Simulation summary

crystal	system	functional	remark	result
amorphous Si3N4 with 4.3 NH2 and 4.3 NH per nm²	reaction CHO2* + H* → H2 + CO2* at a full inhibitor layer of HCOOH (bound by HCOOH + NH2* → CHO2* + NH3; 4.3 per nm²), 1.16 nm² cell	optB88-vdW//r2SCAN+rVV10	r2SCAN+rVV10 missed its lab check on layers' densities and losses; its edge-sharing tetrahedra may be unusually reactive; one patch of a glass that a learned potential made; the gaseous product is hardly bound there; the slab has a lower form	heat of reaction at the DFT energy level (ΔE), to adsorbed products 2.93 eV
cyclo[C(CH₂CH₃)(SiI₃)CHCHCHCH]* decomposition to adsorbed ethylcyclopentadienyl and SiI₃* over Ni/Si-terminated NiSi(111)	-	optB88-vdW//rev-vdW-DF2	not checked against measurements	reaction energy at infinite separation of the adsorbed species -1.67 eV
loss of one Cl atom from adsorbed AlClI to the Al/Sc-terminated Al₃Sc(111) surface, leaving AlI* and Cl*	-	r2SCAN+rVV10//rev-vdW-DF2	this method puts whole depositions too far uphill	reaction energy at infinite separation of the adsorbed species -0.14 eV
the reaction SiH3CH3* → SiH2CH3* + H* on Cu(111)	-	rev-vdW-DF2	not checked against measurements	reaction energy at infinite separation of the adsorbed species -0.40 eV